Calculated properties

rhombohedral Cu₂Ni₁₅Y₂ (R3̄m) was studied in DFT-r2SCAN, where its distance between nearest nickel atoms equals 2.35 angstrom, its distance between nearest copper atoms equals 2.36 angstrom and its shortest Y–Cu distance equals 2.91 angstrom.
Within r²SCAN+U+rVV10, Rb3LiCr2Br9 (P-3m1) is found to have a Bader partial charge averaged over Rb sites of 0.87 e, a Bader partial charge averaged over Li sites of 0.91 e, a Bader partial charge averaged over Cr sites of 1.41 e and a Bader partial charge averaged over Br sites of -0.70 e.
rhombohedral In₁₇Ba₂ (R3̄m) was studied in DFT-r2SCAN, where its Ba 5d partial density of states at the Fermi level per eV per Ba atom equals 0.35, its In 5s partial density of states at the Fermi level per eV per In atom equals 0.12 and its In 5p partial density of states at the Fermi level per eV per In atom equals 0.29.
Within r²SCAN+U, orthorhombic AlMnFrF₆ (Imma) is found to have a Bader volume averaged over Fr sites of 39.7 Å^3, a Bader volume averaged over Mn sites of 9.9 Å^3, a Bader volume averaged over Al sites of 3.0 Å^3 and a Bader volume averaged over F sites of 14.4 Å^3.